First-principles data

At the r2SCAN level, MgRhZn (space group Imma, #74) shows a states at the Fermi level of 0.36 per eV per atom. According to r2SCAN, RuTa<sub>4</sub>S<sub>8</sub> (space group P6<sub>3</sub>/mmc, #194) has a states at the Fermi level of 0.20 per eV per atom. According to r2SCAN, Sr<sub>3</sub>Ir<sub>2</sub>Sn<sub>2</sub> (space group Pbcm, #57) has a states at the Fermi level of 0.38 per eV per atom. According to r2SCAN, Ti<sub>2</sub>NbC<sub>2</sub> (space group C2/c, #15) has a states at the Fermi level of 0.45 per eV per atom.